DFT results

| Compound | Symmetry | Method | Result |
|---|---|---|---|
| MgAs2O6 | P-31m | r2SCAN meta-GGA | Mg RMS displacement per axis at 0 K 0.053 Å; As RMS displacement per axis at 0 K 0.031 Å; O RMS displacement per axis at 0 K 0.049 Å |
| cubic ZnRh₂O₄ | Fd3̄m, no. 227 | r2SCAN meta-GGA | Zn RMS displacement per axis at 0 K 0.040 Å; Rh RMS displacement per axis at 0 K 0.029 Å; O RMS displacement per axis at 0 K 0.049 Å |
| orthorhombic Ba₃AlAs₃ | Cmce, no. 64 | r2SCAN+rVV10 | Ba RMS displacement per axis at 0 K 0.042 Å; Al RMS displacement per axis at 0 K 0.053 Å; As RMS displacement per axis at 0 K 0.047 Å |
| Sr5Cu2O8 | I4/mmm | r2SCAN meta-GGA | Sr RMS displacement per axis at 0 K 0.040 Å; Cu RMS displacement per axis at 0 K 0.037 Å; O RMS displacement per axis at 0 K 0.057 Å |
| Ba3In2MoO9 | Immm | r2SCAN meta-GGA | Ba RMS displacement per axis at 0 K 0.037 Å; In RMS displacement per axis at 0 K 0.031 Å; Mo RMS displacement per axis at 0 K 0.030 Å; O RMS displacement per axis at 0 K 0.064 Å |
| monoclinic La₂(CN₂)₃ | C2/m, no. 12 | r2SCAN meta-GGA | La RMS displacement per axis at 0 K 0.035 Å; C RMS displacement per axis at 0 K 0.059 Å; N RMS displacement per axis at 0 K 0.066 Å |
| cubic CuCo₄GaS₈ | F4̄3m, no. 216 | r2SCAN meta-GGA | Cu RMS displacement per axis at 0 K 0.046 Å; Co RMS displacement per axis at 0 K 0.036 Å; Ga RMS displacement per axis at 0 K 0.039 Å; S RMS displacement per axis at 0 K 0.044 Å |
| orthorhombic ZrPdSi | Pnma, no. 62 | r2SCAN meta-GGA | Zr RMS displacement per axis at 0 K 0.034 Å; Pd RMS displacement per axis at 0 K 0.035 Å; Si RMS displacement per axis at 0 K 0.046 Å |
| orthorhombic NdGaO₃ | Pnma, no. 62 | r2SCAN meta-GGA | Nd RMS displacement per axis at 0 K 0.032 Å; Ga RMS displacement per axis at 0 K 0.034 Å; O RMS displacement per axis at 0 K 0.054 Å |
| chalcopyrite AgGaSe₂ | - | r2SCAN meta-GGA | Ag RMS displacement per axis at 0 K 0.056 Å; Ga RMS displacement per axis at 0 K 0.045 Å; Se RMS displacement per axis at 0 K 0.045 Å |
| rhombohedral AlIrF₆ | R3̄, no. 148 | r2SCAN meta-GGA | Al RMS displacement per axis at 0 K 0.043 Å; Ir RMS displacement per axis at 0 K 0.027 Å; F RMS displacement per axis at 0 K 0.057 Å |
| orthorhombic CrO(PO₄) | Pnma, no. 62 | r2SCAN+U | Cr RMS displacement per axis at 0 K 0.040 Å; P RMS displacement per axis at 0 K 0.040 Å; O RMS displacement per axis at 0 K 0.062 Å |
| fluoro-tremolite Ca₂Mg₅Si₈O₂₂F₂ | - | r2SCAN meta-GGA | Ca RMS displacement per axis at 0 K 0.049 Å; Mg RMS displacement per axis at 0 K 0.049 Å; Si RMS displacement per axis at 0 K 0.040 Å; O RMS displacement per axis at 0 K 0.054 Å; F RMS displacement per axis at 0 K 0.058 Å |
| alpha-MnS | Fm-3m | r2SCAN meta-GGA | Mn RMS displacement per axis at 0 K 0.052 Å; S RMS displacement per axis at 0 K 0.052 Å |
| trigonal Ca₃TeS₂ | P3̄m1, no. 164 | r2SCAN+rVV10 | Ca RMS displacement per axis at 0 K 0.051 Å; Te RMS displacement per axis at 0 K 0.038 Å; S RMS displacement per axis at 0 K 0.053 Å |
| La6SbO12 | R-3 | r2SCAN meta-GGA | La RMS displacement per axis at 0 K 0.034 Å; Sb RMS displacement per axis at 0 K 0.030 Å; O RMS displacement per axis at 0 K 0.061 Å |